We ran DFT-LDA on GaSiGe2 [P1] (P1 site ordering, fraction of unlike pairs = 62%) and found that its density is 5.890 g/cm³, its mean distance to the nearest neighbour is 2.535 Å, its lattice constant a is 5.512 Å, its lattice constant b is 7.048 Å and its lattice constant c is 7.056 Å.
When TaAu3Se2Te2 [Cmm2] is calculated with DFT (PBEsol), the density is 8.679 g/cm³, the mean distance to the nearest neighbour is 2.568 Å, the lattice constant a is 8.424 Å, the lattice constant b is 8.837 Å, the lattice constant c is 6.091 Å and the mean distance from the Au site to its 6 nearest neighbours is 2.774 Å.
We ran r2SCAN meta-GGA on AlWZrC [P-3m1] (P3m1 site ordering, fraction of unlike pairs = 0%) and found that its density is 8.606 g/cm³ and its mean distance to the nearest neighbour is 2.348 Å.
Measurements on TaC (face-centred cubic, Fm-3m) find a density of 14.3 g/cm³. When WC-type TaC [P-6m2] is calculated with DFT (PBE), the density is 13.79 g/cm³, the mean distance to the nearest neighbour is 2.275 Å, the lattice constant a is 3.053 Å, the lattice constant c is 2.878 Å and the mean distance from the Ta site to its 6 nearest neighbours is 2.275 Å.
We ran DFT (PBEsol) on InNaO [P4/mmm] and found that its density is 5.125 g/cm³, its mean distance to the nearest neighbour is 2.271 Å, its lattice constant a is 3.348 Å, its lattice constant c is 4.445 Å and its mean distance from the Na site to its 2 nearest neighbours is 2.368 Å.
We ran DFT (PBEsol) on InNaH4 [R-3m] and found that its density is 3.515 g/cm³, its mean distance to the nearest neighbour is 2.040 Å, its lattice constant a is 3.819 Å, its lattice constant c is 15.92 Å and its mean distance from the H site to its first shell of neighbours is 2.344 Å.
When unstrained AlNb3 (A15, Pm-3n) is measured, the density is 7.3 g/cm³. We ran DFT (PBEsol) on Cr3Si-type AlNb3 (biaxially strained by -2% in the (001) plane) and found that its density is 7.638 g/cm³, its mean distance to the nearest neighbour is 2.586 Å, its shortest distance from Nb to its first shell of neighbours is 2.445 Å, its longest distance from Nb to its first shell of neighbours is 3.198 Å and its strain normal to the (001) plane is 2.019 %.
We ran PBE+D3(BJ) on InB7N4P4 [Pmm2] and found that its density is 3.012 g/cm³, its mean distance to the nearest neighbour is 1.607 Å, its lattice constant a is 5.962 Å, its lattice constant b is 6.585 Å, its lattice constant c is 5.201 Å and its mean distance from the In site to its 3 nearest neighbours is 2.078 Å.